Task: estimate the SCAN+rVV10 result for InAlS2Se in Cmc21, #36 (remark: doubtful: it includes the strain energy of another functional's geometry).
Answer: heat of formation -1.0 eV per atom

Task: estimate the PBEsol result for the (010) W2MoVO8 surface in Cmm2, #35 (6.8 Å slab).
Answer: surface formation energy 1.2 J/m2

Task: estimate the PBEsol result for the (100) V5Pd7 surface in C2/m, #12 (8.1 Å slab).
Answer: surface formation energy 2.4 J/m2

Task: estimate the PBEsol result for the (010) Ta11Nb surface in Cmmm, #65 (13.9 Å slab).
Answer: DOS within ~0.2 eV of EF 1.309 states/eV per atom

Task: estimate the HSE12s result for ZrNbAlC in P63mc, #186.
Answer: DOS within ~0.4 eV of EF 0.276 states/eV per atom

Task: estimate the rVV10 result for the (101) surface of NbIr4Al5 in P4/mmm (8.7 Å film).
Answer: WF 4.5 eV

Q: What does HSE06 give for Sc2MoMn in P4mm, #99?
A: The calculated band-gap energy is 0.0 eV.

Task: estimate the LDA result for AgRh3Ni3Pt2 in Cm, #8.
Answer: DOS within ~0.4 eV of EF 1.650 states/eV per atom, spin polarization ratio near the Fermi energy -15.94 % and highest spin moment of any atom 0.593 μB

Task: estimate the PET-OMat-S (machine-learned potential) result for Cu-site Pt in CaCu2Si in P63/mmc, #194 (site fraction 1/16).
Answer: ΔE_sub -1.3 eV

Q: What does PBEsol give for MoNiCu in P-6m2?
A: The DOS within ~0.4 eV of EF is 0.462 states/eV per atom.

Q: What does r2SCAN give for Ba4CuAgO8 in Cmmm, #65?
A: The mean Ag–neighbor distance (6 nearest neighbors) is 2.079 angstrom.

Q: What does HSE06 give for N-site C in Hf4InGaN2 in P-6m2, #187 (site fraction 1/8)?
A: The ΔE_sub is 0.9 eV.

Task: estimate the PBEsol result for ZrTi3Ta6Si8 in P1, #1.
Answer: DOS within ~0.4 eV of EF 0.417 states/eV per atom and ΔH_mix relative to Ti2Ta3Si4 (P21/c) and Zr2Ta3Si4 (P21/c) 2.862 meV per atom

Q: What does r2SCAN+SOC give for the neutral Y vacancy in Mg3Y3Ir2Zn in P31m, #157 (vs. pure elements, 27 atoms/cell) (remark: doubtful: it includes the strain energy of another functional's geometry)?
A: The defect formation enthalpy ΔHf is 1.9 eV.

Q: What does optB86b-vdW give for MgPb6S7 in C2/m, #12 (remark: doubtful: it includes the strain energy of another functional's geometry)?
A: The heat of formation is -0.8 eV per atom.

Task: estimate the HSE06 result for a (11-20)-oriented slab of MnCuGa (~8 Å thick).
Answer: magnetic moment 1.3 μB per atom

Task: estimate the MACE-MPA-0 (machine-learned potential) result for the neutral Ti vacancy (site 2 of 2) in Ti3FeS6 in P-31c, #163 (vs. pure elements, 40 atoms/cell).
Answer: defect formation enthalpy ΔHf 4.0 eV

Q: What does PBEsol+DMFT give for MnRuFeGa in R3m, #160?
A: The largest screened d-shell local moment in the paramagnetic phase is 2.684 μB and the largest instantaneous d-electron local moment is 3.045 μB.

Q: What does HSE06 give for the (11-20) surface of LaScO3 in P-6m2 (17.8 Å film)?
A: The average nearest-neighbor distance is 2.159 angstrom, the slab thickness d between the centres of the outermost atoms is 17.55 angstrom and the minimum atomic pair distance r_min is 1.892 angstrom.

Task: estimate the r2SCAN result for Bi substituting for Mn in MnCo2Al in Fm-3m (1 in 8).
Answer: lattice constant a 5.731 angstrom, mean dopant–neighbour distance over the 8 closest atoms 2.544 angstrom and relative change in volume per atom 3.777 %

Task: estimate the r2SCAN result for the neutral vanadium vacancy (site 1 of 3) in TiV3In2C2 in P3m1, #156 (32 atoms per supercell).
Answer: mean radial displacement of the defect's first coordination shell (positive outward) 0.037 angstrom and maximum change in position of a host atom 0.099 angstrom

Q: What does PET-OMAD-S (machine-learned potential) give for the (11-20) YTlSeTe surface in P-6m2, #187 (10.5 Å slab)?
A: The surface formation energy is 0.5 J/m2.

Task: estimate the r2SCAN result for the (100) LaRuGe3 surface in I4mm, #107 (8.8 Å slab).
Answer: calculated band-gap energy 0.0 eV

Task: estimate the WC result for Cr substituting for Ta in Ta2O5 in Cmmm (1 in 8).
Answer: net μ_spin per cell 1 μB and highest spin moment of any atom 0.990 μB